First-principles data

When TiNbVSn (space group Pmmm) (double counting: fixed, bands: pbesol, kelvin: 600) is calculated with PBEsol+DMFT at 600 K with a fixed double counting, paramagnetic, the paramagnetic DMFT band gap is 0.0 eV, the m*/m_band (DMFT) is 1.50, the electronic specific heat coefficient γ per formula unit from dynamical mean-field theory is 30.3 mJ/(mol K²), the maximum single-axis long-lived local moment of the paramagnetic phase from DMFT is 1.00 Bohr magnetons and the largest equal-time local moment along one axis in DMFT is 2.16 Bohr magnetons.
When Zr9CoPd9Pb8Bi (space group No. 157) (double counting: fixed, bands: r2scan, kelvin: 600) is calculated with r²SCAN+DMFT at 600 K with a fixed double counting, paramagnetic, the paramagnetic DMFT band gap is 0.0 eV, the maximum single-axis long-lived local moment of the paramagnetic phase from DMFT is 1.07 Bohr magnetons and the largest equal-time local moment along one axis in DMFT is 1.51 Bohr magnetons.
We ran r²SCAN+DMFT at 600 K with a fixed double counting, paramagnetic on Fe7Al (space group Im-3m) (double counting: fixed, kelvin: 600) and found that its paramagnetic DMFT band gap is 0.0 eV, its maximum single-axis long-lived local moment of the paramagnetic phase from DMFT is 2.11 Bohr magnetons and its largest equal-time local moment along one axis in DMFT is 2.49 Bohr magnetons.
We ran r²SCAN+DMFT at 600 K with a fixed double counting, paramagnetic on MnPd4H (space group P4/mmm) and found that its paramagnetic DMFT band gap is 0.0 eV, its largest equal-time local moment along one axis in DMFT is 4.41 Bohr magnetons and its maximum single-axis long-lived local moment of the paramagnetic phase from DMFT is 4.35 Bohr magnetons.
When Ga2TiS4 (space group P-3m1) (j: 0.1, double counting: fixed, bands: pbesol, kelvin: 600) is calculated with PBEsol+DMFT at 600 K with J = 0.1 eV and a fixed double counting, paramagnetic, the paramagnetic DMFT band gap is 0.0 eV, the m*/m_band (DMFT) is 1.48, the electronic specific heat coefficient γ per formula unit from dynamical mean-field theory is 9.7 mJ/(mol K²), the maximum single-axis long-lived local moment of the paramagnetic phase from DMFT is 0.36 Bohr magnetons and the largest equal-time local moment along one axis in DMFT is 1.49 Bohr magnetons.
We ran PBEsol+DMFT at 600 K with a fixed double counting, paramagnetic on Ni2Cu3 (space group No. 166) (double counting: fixed, bands: pbesol, kelvin: 600) and found that its paramagnetic DMFT band gap is 0.0 eV, its m*/m_band (DMFT) is 2.00, its electronic specific heat coefficient γ per formula unit from dynamical mean-field theory is 23.5 mJ/(mol K²), its maximum single-axis long-lived local moment of the paramagnetic phase from DMFT is 0.30 Bohr magnetons and its largest equal-time local moment along one axis in DMFT is 1.02 Bohr magnetons.
When VNiSi (space group No. 62) (double counting: fixed, bands: pbesol, kelvin: 600) is calculated with PBEsol+DMFT at 600 K with a fixed double counting, paramagnetic, the paramagnetic DMFT band gap is 0.0 eV, the m*/m_band (DMFT) is 1.45, the electronic specific heat coefficient γ per formula unit from dynamical mean-field theory is 8.7 mJ/(mol K²), the maximum single-axis long-lived local moment of the paramagnetic phase from DMFT is 0.48 Bohr magnetons and the largest equal-time local moment along one axis in DMFT is 1.97 Bohr magnetons.
When MgRu6Si5 (space group No. 71) is calculated with PBEsol+DMFT at 600 K with a fixed double counting, paramagnetic, the paramagnetic DMFT band gap is 0.0 eV, the m*/m_band (DMFT) is 1.10, the electronic specific heat coefficient γ per formula unit from dynamical mean-field theory is 6.5 mJ/(mol K²), the largest equal-time local moment along one axis in DMFT is 1.39 Bohr magnetons and the maximum single-axis long-lived local moment of the paramagnetic phase from DMFT is 0.00 Bohr magnetons.
When NaZr2TiSe6 (space group P-31m) (double counting: fixed, bands: pbesol, kelvin: 600) is calculated with PBEsol+DMFT at 600 K with a fixed double counting, paramagnetic, the paramagnetic DMFT band gap is 0.0 eV, the m*/m_band (DMFT) is 1.54, the electronic specific heat coefficient γ per formula unit from dynamical mean-field theory is 23.3 mJ/(mol K²), the maximum single-axis long-lived local moment of the paramagnetic phase from DMFT is 0.62 Bohr magnetons and the largest equal-time local moment along one axis in DMFT is 1.53 Bohr magnetons.
We ran r²SCAN+DMFT at 600 K with a fixed double counting, paramagnetic on NiMoN2 (space group No. 194) (double counting: fixed, bands: r2scan, kelvin: 600) and found that its paramagnetic DMFT band gap is 0.0 eV.
We ran PBEsol+DMFT at 600 K with a fixed double counting, paramagnetic on TiTaCo6 (space group No. 225) (double counting: fixed, bands: pbesol, kelvin: 600) and found that its paramagnetic DMFT band gap is 0.0 eV, its m*/m_band (DMFT) is 1.55, its electronic specific heat coefficient γ per formula unit from dynamical mean-field theory is 34.1 mJ/(mol K²), its maximum single-axis long-lived local moment of the paramagnetic phase from DMFT is 0.28 Bohr magnetons and its largest equal-time local moment along one axis in DMFT is 1.60 Bohr magnetons.
We ran r²SCAN+DMFT at 600 K with a fixed double counting, paramagnetic on FeSn2 (iron distannide) (space group No. 140) (double counting: fixed, bands: r2scan, kelvin: 600) and found that its paramagnetic DMFT band gap is 0.0 eV and its maximum single-axis long-lived local moment of the paramagnetic phase from DMFT is 1.46 Bohr magnetons.
We ran r²SCAN+DMFT at 600 K with a fixed double counting, paramagnetic on Ti2Co2NiCuZnIn (space group No. 129) (double counting: fixed, bands: r2scan, kelvin: 600) and found that its paramagnetic DMFT band gap is 0.0 eV, its maximum single-axis long-lived local moment of the paramagnetic phase from DMFT is 0.38 Bohr magnetons and its largest equal-time local moment along one axis in DMFT is 1.60 Bohr magnetons.
We ran PBEsol+DMFT at 600 K with a fixed double counting, paramagnetic on Sc3Co3SnGe2 (space group No. 189) (double counting: fixed, kelvin: 600) and found that its paramagnetic DMFT band gap is 0.0 eV, its m*/m_band (DMFT) is 2.10, its electronic specific heat coefficient γ per formula unit from dynamical mean-field theory is 50.0 mJ/(mol K²), its maximum single-axis long-lived local moment of the paramagnetic phase from DMFT is 0.70 Bohr magnetons and its largest equal-time local moment along one axis in DMFT is 1.53 Bohr magnetons.
We ran PBEsol+DMFT at 600 K with a fixed double counting, paramagnetic on V2PtSnSb2 (space group No. 63) (double counting: fixed, bands: pbesol, kelvin: 600) and found that its paramagnetic DMFT band gap is 0.0 eV, its maximum single-axis long-lived local moment of the paramagnetic phase from DMFT is 2.01 Bohr magnetons and its largest equal-time local moment along one axis in DMFT is 2.65 Bohr magnetons.
We ran r²SCAN+DMFT at 600 K with a fixed double counting, paramagnetic on Pd3Ge (space group No. 140) and found that its paramagnetic DMFT band gap is 0.0 eV, its m*/m_band (DMFT) is 1.00, its largest equal-time local moment along one axis in DMFT is 0.69 Bohr magnetons and its maximum single-axis long-lived local moment of the paramagnetic phase from DMFT is 0.00 Bohr magnetons.
When Y2Fe3CoSi4 (space group No. 115) (double counting: fixed, bands: r2scan, kelvin: 600) is calculated with r²SCAN+DMFT at 600 K with a fixed double counting, paramagnetic, the paramagnetic DMFT band gap is 0.0 eV, the maximum single-axis long-lived local moment of the paramagnetic phase from DMFT is 0.92 Bohr magnetons and the largest equal-time local moment along one axis in DMFT is 1.93 Bohr magnetons.
When Fe13Ni3 (space group Amm2) is calculated with r²SCAN+DMFT at 600 K with a fixed double counting, paramagnetic, the paramagnetic DMFT band gap is 0.0 eV, the largest equal-time local moment along one axis in DMFT is 2.45 Bohr magnetons and the maximum single-axis long-lived local moment of the paramagnetic phase from DMFT is 1.99 Bohr magnetons.
We ran PBEsol+DMFT at 600 K with a fixed double counting, paramagnetic on Co7Ni (space group No. 225) (double counting: fixed, bands: pbesol, kelvin: 600) and found that its paramagnetic DMFT band gap is 0.0 eV, its m*/m_band (DMFT) is 2.20, its electronic specific heat coefficient γ per formula unit from dynamical mean-field theory is 123.5 mJ/(mol K²), its maximum single-axis long-lived local moment of the paramagnetic phase from DMFT is 0.79 Bohr magnetons and its largest equal-time local moment along one axis in DMFT is 1.62 Bohr magnetons.
When NiPd2Au (space group No. 123) (u: 4.7, double counting: fixed, kelvin: 600) is calculated with PBEsol+DMFT at 600 K with U = 4.7 eV and a fixed double counting, paramagnetic, the paramagnetic DMFT band gap is 0.0 eV, the m*/m_band (DMFT) is 1.70, the electronic specific heat coefficient γ per formula unit from dynamical mean-field theory is 34.0 mJ/(mol K²), the maximum single-axis long-lived local moment of the paramagnetic phase from DMFT is 0.60 Bohr magnetons and the largest equal-time local moment along one axis in DMFT is 1.10 Bohr magnetons.
When RbFe4Sb12 (space group No. 204) (double counting: fixed, bands: pbesol, kelvin: 600) is calculated with PBEsol+DMFT at 600 K with a fixed double counting, paramagnetic, the paramagnetic DMFT band gap is 0.0 eV, the m*/m_band (DMFT) is 1.80, the electronic specific heat coefficient γ per formula unit from dynamical mean-field theory is 138.3 mJ/(mol K²), the maximum single-axis long-lived local moment of the paramagnetic phase from DMFT is 0.89 Bohr magnetons and the largest equal-time local moment along one axis in DMFT is 1.83 Bohr magnetons.
We ran r²SCAN+DMFT at 600 K with J = 0.35 eV and a fixed double counting, paramagnetic on TiCr2Al (space group No. 225) (j: 0.35, double counting: fixed, bands: r2scan, kelvin: 600) and found that its paramagnetic DMFT band gap is 0.0 eV, its maximum single-axis long-lived local moment of the paramagnetic phase from DMFT is 0.73 Bohr magnetons and its largest equal-time local moment along one axis in DMFT is 1.97 Bohr magnetons.
When Fe4GaS8 (space group No. 216) (double counting: fixed, bands: pbesol, kelvin: 600) is calculated with PBEsol+DMFT at 600 K with a fixed double counting, paramagnetic, the paramagnetic DMFT band gap is 0.0 eV, the m*/m_band (DMFT) is 1.63, the electronic specific heat coefficient γ per formula unit from dynamical mean-field theory is 34.4 mJ/(mol K²), the maximum single-axis long-lived local moment of the paramagnetic phase from DMFT is 0.59 Bohr magnetons and the largest equal-time local moment along one axis in DMFT is 1.82 Bohr magnetons.
We ran r²SCAN+DMFT at 600 K with a fixed double counting, paramagnetic on VMo2Si2 (space group No. 127) (double counting: fixed, bands: r2scan, kelvin: 600) and found that its paramagnetic DMFT band gap is 0.0 eV, its m*/m_band (DMFT) is 1.37, its electronic specific heat coefficient γ per formula unit from dynamical mean-field theory is 13.5 mJ/(mol K²), its maximum single-axis long-lived local moment of the paramagnetic phase from DMFT is 0.53 Bohr magnetons and its largest equal-time local moment along one axis in DMFT is 1.93 Bohr magnetons.
We ran PBEsol+DMFT at 600 K with a fixed double counting, paramagnetic on Ti2CrGa5 (space group No. 123) (double counting: fixed, bands: pbesol, kelvin: 600) and found that its paramagnetic DMFT band gap is 0.0 eV, its m*/m_band (DMFT) is 2.31, its electronic specific heat coefficient γ per formula unit from dynamical mean-field theory is 27.6 mJ/(mol K²), its long-time local moment from DMFT is 1.50 Bohr magnetons and its instantaneous local moment from dynamical mean-field theory is 2.5 Bohr magnetons.
When LaNb2O6 (space group No. 62) (double counting: following, bands: pbesol, kelvin: 600) is calculated with PBEsol+DMFT at 600 K, paramagnetic, the paramagnetic DMFT band gap is 0.0 eV, the m*/m_band (DMFT) is 1.30, the electronic specific heat coefficient γ per formula unit from dynamical mean-field theory is 10.2 mJ/(mol K²), the maximum single-axis long-lived local moment of the paramagnetic phase from DMFT is 0.20 Bohr magnetons and the largest equal-time local moment along one axis in DMFT is 1.41 Bohr magnetons.
We ran PBEsol+DMFT at 600 K with a fixed double counting, paramagnetic on Mo2Mn3Si (space group No. 194) (double counting: fixed, kelvin: 600) and found that its paramagnetic DMFT band gap is 0.0 eV, its m*/m_band (DMFT) is 2.30, its electronic specific heat coefficient γ per formula unit from dynamical mean-field theory is 71.7 mJ/(mol K²), its long-time local moment from DMFT is 1.30 Bohr magnetons and its instantaneous local moment from dynamical mean-field theory is 2.31 Bohr magnetons.
When Co3Se4 (tricobalt tetraselenide) (space group No. 12) (double counting: fixed, bands: r2scan, kelvin: 600) is calculated with r²SCAN+DMFT at 600 K with a fixed double counting, paramagnetic, the paramagnetic DMFT band gap is 0.0 eV, the m*/m_band (DMFT) is 1.40, the electronic specific heat coefficient γ per formula unit from dynamical mean-field theory is 9.1 mJ/(mol K²), the maximum single-axis long-lived local moment of the paramagnetic phase from DMFT is 0.25 Bohr magnetons and the largest equal-time local moment along one axis in DMFT is 1.36 Bohr magnetons.
When RuO3 (ruthenium trioxide) (space group No. 167) (double counting: following, bands: pbesol, kelvin: 600) is calculated with PBEsol+DMFT at 600 K, paramagnetic, the paramagnetic DMFT band gap is 0.0 eV, the m*/m_band (DMFT) is 1.25, the electronic specific heat coefficient γ per formula unit from dynamical mean-field theory is 9.5 mJ/(mol K²), the maximum single-axis long-lived local moment of the paramagnetic phase from DMFT is 0.34 Bohr magnetons and the largest equal-time local moment along one axis in DMFT is 1.71 Bohr magnetons.
When 1T-vanadium diselenide is calculated with PBEsol+DMFT at 600 K with a fixed double counting, paramagnetic, the paramagnetic DMFT band gap is 0.0 eV, the m*/m_band (DMFT) is 1.70, the electronic specific heat coefficient γ per formula unit from dynamical mean-field theory is 12.5 mJ/(mol K²), the largest equal-time local moment along one axis in DMFT is 1.95 Bohr magnetons and the maximum single-axis long-lived local moment of the paramagnetic phase from DMFT is 0.70 Bohr magnetons.
When V9InSn2 (space group No. 165) (double counting: fixed, bands: pbesol, kelvin: 600) is calculated with PBEsol+DMFT at 600 K with a fixed double counting, paramagnetic, the paramagnetic DMFT band gap is 0.0 eV, the m*/m_band (DMFT) is 1.39, the electronic specific heat coefficient γ per formula unit from dynamical mean-field theory is 59.6 mJ/(mol K²), the maximum single-axis long-lived local moment of the paramagnetic phase from DMFT is 0.41 Bohr magnetons and the largest equal-time local moment along one axis in DMFT is 1.95 Bohr magnetons.
We ran PBEsol+DMFT at 600 K with a fixed double counting, paramagnetic on MoMn2C (space group No. 62) (double counting: fixed, bands: pbesol, kelvin: 600) and found that its paramagnetic DMFT band gap is 0.0 eV, its m*/m_band (DMFT) is 1.90, its electronic specific heat coefficient γ per formula unit from dynamical mean-field theory is 16.1 mJ/(mol K²), its maximum single-axis long-lived local moment of the paramagnetic phase from DMFT is 0.80 Bohr magnetons and its largest equal-time local moment along one axis in DMFT is 2.19 Bohr magnetons.